With HSE06, we obtain for Sc incorporated on the Pb sublattice in galena (lead(II) sulfide) a nearest-neighbor Sc-S distance (charge state +1) of 2.62 Å and an off-center displacement of Sc (charge state +1) of 0.00 Å.